* Cu2MgSiSe2S2 [Fmm2], S vacancy: r2SCAN with HSE06 band edges no. of unpaired e⁻ (charge +2) 0.00, no. of unpaired e⁻ (charge 0) 0.00, no. of unpaired e⁻ (charge -1) 1, no. of unpaired e⁻ (charge -2) 0.00
* Al4Sc2Ba6O15 [P2/c, #13], Mg_Al center, 4g (0.25, 0.25, 0.05): r2SCAN with HSE06 band edges (remark: further charges may be stable) E(0/-) - E_VBM 1.16 eV, E_CBM - E(0/-) 4.21 eV
* m-HfO2, C_O–N_O: PBE0 (remark: the host may rearrange around C_O–N_O(+5); a level of C_O–N_O may be missing) E(5+/3+) - E_VBM 2.53 eV
* Mo5Cu4O17 [P-1, #2], (001) surface plane, terminated by Cu over O, half a plane of O and O, from the bulk band edges: DFT-r2SCAN electron affinity (EA) 4.9 eV
* InAsS4 [I-4, #82], Si_As center: r2SCAN+rVV10 with HSE06 band edges E(0/-) - E_VBM 0.89 eV, E_CBM - E(0/-) 2.05 eV
* hcp Tc, (10-11) surface plane, terminated by Tc over Tc: DFT-r2SCAN displacement of surface technetium atoms away from the middle of the slab -0.09 Å
* C4H5LiO2 [C2/c, #15]: r2SCAN+rVV10 overall nucleus-to-nucleus thickness of the 2D sheet 10.02 Å, interlayer distance in the bulk crystal 10.18 Å, closest atomic contact between neighboring layers 2.49 Å
* NdCuW2O8 [P-1], (001) surface, ending in half a plane of Cu over O: DFT-r2SCAN E_surf 0.6 J/m^2